First-principles data

crystal	space group	case	method	remark	result
Ba₂NiRh	#160	V_Ni (q = 0), 28-atom supercell	PBEsol	-	DOS within ~0.4 eV of EF 0.996 states/eV per atom; spin polarisation of the electronic states near the Fermi level -0.10 %; total magnetization of the cell 2.475 Bohr magnetons; maximum spin magnetic moment on a single atom 0.062 Bohr magnetons
BaCu₂P₂	#129	V_Ba (q = 0), 30-atom supercell	PBEsol	-	DOS within ~0.4 eV of EF 0.404 states/eV per atom
In₄Ir₃Rh	#139	Rh_In (q = 0), 32-atom supercell	r2SCAN	-	DOS within ~0.4 eV of EF 0.515 states/eV per atom
Sc3SnO	Pm-3m	neutral O vacancy, 35-atom cell	r2SCAN	-	DOS within ~0.4 eV of EF 0.897 states/eV per atom
Fe₄S₅Se	#5	-	PBEsol+SOC	-	DOS within ~0.4 eV of EF 0.733 states/eV per atom; ΔE_mix vs. R3̄c Fe₂Se₃ and R3̄c Fe₂S₃ 8.417 meV atom⁻¹
C₄NSc₈	#166	Si_C (site 2 of 2), x_Si = 6.25%	r2SCAN	doubtful: the average over energy may be far from the value at the Fermi level itself, and can even change the other way	DOS within ~0.4 eV of EF 0.522 states/eV per atom
HfZr3Ti4N4	Pm	O substituting for N (next to 5 Ti and 1 Zr), 1 in 8	OFR2	-	DOS within ~0.4 eV of EF 0.509 states/eV per atom
Ni₄P₂Zr	#136	V_Ni (q = 0), 28-atom supercell	LDA	-	DOS within ~0.4 eV of EF 0.723 states/eV per atom
AgMo₉Pt₂	#10	-	MS-B86bl	-	DOS within ~0.4 eV of EF 0.765 states/eV per atom
BaV3O8	R-3	N substituting for O (3-fold site), 1 in 24	PBEsol	-	DOS within ~0.4 eV of EF 0.286 states/eV per atom; spin polarisation of the electronic states near the Fermi level 68.40 %; total magnetization of the cell 2 Bohr magnetons; maximum spin magnetic moment on a single atom 0.683 Bohr magnetons
GaPtSr	#187	Cd_Ga, 1-in-8 replacement	SCAN	-	DOS within ~0.4 eV of EF 0.537 states/eV per atom
6R-TaSe2	R3m	P substituting for Se (site 1 of 4), 1 in 16	r2SCAN	doubtful: the cells may differ in a second way, such as a distortion that only some of them made, so their differences needn't come from the stated change	DOS within ~0.4 eV of EF 0.488 states/eV per atom
Nb5Au2	I4/mmm	neutral O interstitial, 35-atom cell	HSE06	-	DOS within ~0.4 eV of EF 0.633 states/eV per atom
Ca3La3Pd4	C2	Li substituting for Pd (site 1 of 3), 1 in 12	PBEsol	-	DOS within ~0.4 eV of EF 0.800 states/eV per atom
hexagonal CW	#187	Mg_W, x_Mg = 4.17%	HSEsol	-	DOS within ~0.4 eV of EF 0.167 states/eV per atom
C₄Hf₄NZr	#160	-	r2SCAN	-	DOS within ~0.4 eV of EF 0.140 states/eV per atom
AlGaScZn	#47	Ta_Sc, 1-in-8 replacement	r²SCAN+D3(BJ)-ATM+SOC	-	DOS within ~0.4 eV of EF 0.283 states/eV per atom
C₃N₄Ti₇	#166	-	TM	-	DOS within ~0.4 eV of EF 0.326 states/eV per atom
Ta3W2Mo3P8	Pm	neutral W-on-Ta antisite (site 2 of 3), 32-atom cell	HSEsol	-	DOS within ~0.4 eV of EF 0.340 states/eV per atom
Au₄BaSr	#191	Sr_Ba (q = 0), 24-atom supercell	PBEsol	-	DOS within ~0.4 eV of EF 0.340 states/eV per atom
AgAu₁₂Pt₃	#123	-	HSE06	-	DOS within ~0.4 eV of EF 0.251 states/eV per atom
Mo₃W₅	#25	-	r²SCAN+SOC	-	DOS within ~0.4 eV of EF 0.475 states/eV per atom
Ca₂Pt₄Sn₃Zn	#115	V_Sn (q = 0) (4-fold site), 30-atom supercell	AM05	-	DOS within ~0.4 eV of EF 0.504 states/eV per atom
Pt₅SSe₅Te₄	#156	As_Se (site 4 of 5), 1-in-15 replacement	HSE06+D3(BJ)	-	DOS within ~0.4 eV of EF 0.245 states/eV per atom
MoSi	#129	V_Mo (q = 0), 32-atom supercell	HSE06	-	DOS within ~0.4 eV of EF 0.313 states/eV per atom
Ca₂MgPd₃Sb₄	#115	V_Sb (q = 0) (site 1 of 3), 30-atom supercell	PBEsol	-	DOS within ~0.4 eV of EF 0.376 states/eV per atom
TaMoN	P4/nmm	As substituting for N, 25% As	r2SCAN	-	DOS within ~0.4 eV of EF 0.388 states/eV per atom
Ge₅Mo₃Si₃V	#6	Sb_Ge (site 1 of 5), 1-in-10 replacement	HISS	-	DOS within ~0.4 eV of EF 0.152 states/eV per atom
Ti11Sb5	C2	neutral B interstitial, 32-atom cell	r2SCAN	-	DOS within ~0.4 eV of EF 0.883 states/eV per atom
Zr3InC	C2/m	-	HSE06	-	DOS within ~0.4 eV of EF 0.355 states/eV per atom
Al₈Cu₄La	#12	Cd_Al (14-fold site), 1-in-16 replacement	r2SCAN	-	DOS within ~0.4 eV of EF 0.250 states/eV per atom
CdGdPd₂	#225	-	PBEsol	-	DOS within ~0.4 eV of EF 0.582 states/eV per atom; spin polarisation of the electronic states near the Fermi level -4.23 %; maximum spin magnetic moment on a single atom 6.813 Bohr magnetons